First-principles data

With r2SCAN+rVV10, we obtain for Rb<sub>4</sub>Ac<sub>3</sub>PuTe<sub>8</sub> (space group R-3m) an energy above the convex hull of 6 meV atom⁻¹, an atomisation energy per atom of 4.09 eV/atom, a crystallographic density D<sub>x</sub> of 5.67 g cm⁻³ and a formation energy with SOC of -1.667 eV/atom.